Calculated properties

crystal  symmetry  system  method  remark  result
tetragonal CaPtCuGa2 (100)  I-4m2  8.2 Å thick film  vdW-DF-cx  doubtful: it includes the strain energy of another functional's geometry  surface formation energy 1.22 J m-2
W2Mo2CrC5  Amm2  O substituting for C (site 4 of 5), 1 in 25  HSE  -  density of electronic states g(E) within roughly 0.4 eV on either side of the Fermi level 0.125 states/eV per atom
tetragonal Li2MgTiO4 (100)  I-4m2  8.1 Å thick film  r²SCAN  -  E_vac − E_CBM 2.47 eV
cubic YRuGa3  Pm-3m  Ge on the Ga site (14-fold site), sublattice concentration 1/18  r²SCAN  -  density of electronic states g(E) within roughly 0.4 eV on either side of the Fermi level 0.376 states/eV per atom
MgNi2IrO6  R3  Pt substituting for Ni (site 1 of 2), 1 in 8  r²SCAN  doubtful: the moment doesn't fit the electron count, so bands are partly filled on this k-mesh  calculated ε(lowest unoccupied) − ε(highest occupied) 0.000 eV
CoNi  P-3m1  neutral Ni vacancy, 36-atom cell, Ni-rich  r²SCAN  -  defect formation energy 1.75 eV
monoclinic In5As4Sb  Cm  neutral As vacancy defect (site 1 of 2), 30-atom simulation cell, with respect to the elemental phases  r²SCAN  -  defect formation energy 2.84 eV
monoclinic In5GaN6  P2  Al on the In site (site 2 of 3), sublattice concentration 1/10  r2SCANh  -  calculated largest energy gap near the Fermi level 0.978 eV; calculated ε(lowest unoccupied) − ε(highest occupied) 0.978 eV
monoclinic Al5P4Sb (010)  Cm  4.0 Å thick film  HSE  -  VBM depth below vacuum 6.23 eV
orthorhombic Pb2Sn4CdHgTe8  Fmmm  -  r²SCAN  -  density 7.233 g/cm³; average distance from each atom to its closest neighbor 3.114 Å; unit-cell parameter a 8.951 Å; unit cell dimension b 12.76 Å; lattice parameter c 17.87 Å; mean nearest-neighbour (NN) distance of mercury for a coordination number of 6 3.149 Å
tetragonal CeRh2Ge2  I4/mmm  -  LDA  -  density of electronic states g(E) within roughly 0.2 eV on either side of the Fermi level 1.801 states/eV per atom
monoclinic TaNbP2  C2  neutral P vacancy defect (site 3 of 4), 36-atom simulation cell, with respect to the elemental phases  PET-OMat-S (machine-learned potential)  -  defect formation energy 4.07 eV
tetragonal RhCu4Al5  P4/m  -  GGA-PBEsol  -  elastic constant C33 171.2 GPa; elastic constant C44 106.1 GPa; Poisson's ratio (Voigt–Reuss–Hill average) 0.332; polycrystalline longitudinal elastic wave velocity vl 5.933 km s⁻¹; transverse acoustic velocity vT in polycrystalline form 2.978 km s⁻¹; ΘD (elastic) 423.8 K
NbW3S6Te2  P3m1  N substituting for S (site 2 of 6), 1 in 18  HSE06+D3(BJ)  -  density of electronic states g(E) within roughly 0.4 eV on either side of the Fermi level 0.282 states/eV per atom
tetragonal Ba2FeGe2O7  P-42_1m  Bi on the Ge site, sublattice concentration 1/8  mBEEF  -  total spin magnetic moment of the cell 17 μB; maximum local spin moment 3.814 μB
tetragonal Ti2VSn (110)  P4/mmm  4.7 Å thick film  PBEsol+SOC  -  calculated band-gap energy 0.00 eV